{"formula": "hexagonal SnRhSm", "sg": "#189", "xc": "DFT (r2SCAN)", "temperature derivative of thermal pressure in the a direction at 300 K [MPa/K]": 4.0, "compressive thermal stress along b per unit temperature rise in a fixed cell at 300 K [MPa/K]": 4.0, "thermal pressure coefficient along the c axis at 300 K [MPa/K]": 3.3}